Calculated properties

| Compound | Space group | Method | Ratio of electrical conductivity to relaxation time at 900 K without doping [×10¹⁸ per Ω m s] |
|---|---|---|---|
| monoclinic La4N2Se2S | C2/m | HSE06+SOC | 0.00034 |